Simulation summary

At the r2SCAN+U level, Th2W2O7 [Fd-3m] shows a shear modulus of 87 GPa and a Young's modulus of 228 GPa.
At the r²SCAN level, YGeO3 [Pnma] shows a formation energy of -2.8 eV per atom.
At the r²SCAN level, Mo2SiO5 [No. 167] shows a largest atomic moment of 0.57 μB, a magnetisation of 0.00 T and a lead of parallel spins over the best other order of -5 meV per magnetic atom.
According to r²SCAN, KTlBiF6 (0001) [No. 159] has a surface energy of 0.3 J/m².